Simulation summary

| compound | space group | case | method | remark | work function [eV] |
|---|---|---|---|---|---|
| Zr2ZnN | Cmcm | (001) surface, 6.6 Å film | hybrid DFT (HSE06) | - | 3.46 |
| (10-11)-oriented Rh2Pd3 surface | R-3m | 9.4 Å slab | hybrid DFT (HSE06) | - | 4.95 |
| Cr8Co | I4/mmm | (110) surface, 11.9 Å film | DFT-PBEsol | doubtful | 5.05 |
| Ti5Co6Zn | Immm | (001) surface, 6.2 Å film | DFT-PBEsol | - | 4.55 |
| Al2Cu | - | (010) surface slab, parent-cubic {110} orientation, thickness of about 8 Å, with replacement of the outermost copper by nickel | DFT-PBEsol | - | 4.04 |
| WMo2Ge4Si2 | Fmm2 | (100) surface, 9.2 Å film | DFT-PBEsol | - | 4.40 |
| MnSe | P63/mmc | (11-20) surface, 7.5 Å film | DFT-PBEsol | not the ground state | 4.61 |
| (10-10)-oriented Sr2Mg6Sn3 surface | P-62m | 7.5 Å slab | hybrid DFT (HSE06) | - | 3.44 |
| (10-10)-oriented LaNi2Ga surface | R-3m | 12.0 Å slab | DFT (r2SCAN) | - | 3.65 |
| (10-11)-oriented Mn3Fe2Co2 surface | R-3m | 10.5 Å slab | DFT-PBEsol | doubtful | 4.53 |
| (11-20)-oriented HfZrAsP surface | P-3m1 | 5.5 Å slab | DFT-PBEsol | - | 4.08 |
| IrCo4Al5 | P4/mmm | (101) surface, 11.2 Å film | BEEF-vdW | - | 4.29 |
| (110)-oriented NiCuZnAl surface | F-43m | 4.1 Å slab | DFT-PBEsol | - | 4.50 |
| (100)-oriented MgAg2Cu surface | I4/mmm | 8.0 Å slab | hybrid DFT (HSE06) | - | 3.96 |
| (110)-oriented VRh8 surface | I4/mmm | 11.3 Å slab | DFT (r2SCAN) | - | 4.83 |
| WMn2Al | Fm-3m | (110) surface, 4.1 Å film | DFT (LDA) | - | 4.79 |
| (010)-oriented CoGa2 surface | Fddd | 6.5 Å slab | DFT (r2SCAN) | - | 4.66 |
| (10-11)-oriented Fe2Sb3 surface | R-3c | 5.2 Å slab | DFT-PBEsol | - | 4.57 |
| SnSiTe3 | P-31m | sheet, 1 layer | DFT (LDA) | - | 5.09 |
| (101)-oriented MgTi surface | P4/nmm | 16.4 Å slab | hybrid DFT (HSE06) | - | 3.59 |
| (11-20)-oriented SrPtAs surface | P-6m2 | 10.6 Å slab | HSEsol | - | 3.89 |
| Ca4PdAg | P4/mcc | (110) surface, 10.4 Å film | DFT-PBEsol | - | 2.75 |
| (100)-oriented LaRuNiGa2 surface | P4/nmm | 8.7 Å slab | DFT (LDA) | - | 4.05 |
| (010)-oriented Hf2MoPtSi2 surface | Pmn2_1 | 13.4 Å slab | hybrid DFT (HSE06) | - | 4.78 |